We ran DFT-r2SCAN on InP (F-43m) (in uniaxial strain normal to (100), lateral lattice held) (remark: not checked against measurements) and found that its ideal strength under uniaxial strain (first maximum of the true stress) is 19.4 GPa, its engineering tensile strain at peak stress is 39 % and its ideal strength σ_max normalised to the longitudinal elastic modulus is 0.198.